When a single Cu_N substitution in the top atomic plane of the N-terminated (101̄1) surface of ε-TaN (structural relaxation displaces copper from the site) is calculated with rev-vdW-DF2 (remark: metastable, as the impurity lies lower away from the site), the Cu height above the topmost atoms of the clean surface is 0.95 Å, the distance of Cu from the ideal lattice position is 0.98 Å, the r(Cu–nearest Ta) is 2.58 Å, the r(Cu–nearest N) is 3.00 Å, the atoms-in-molecules (AIM) charge of copper is -0.49 e and the largest atomic displacement in the host lattice is 0.08 Å.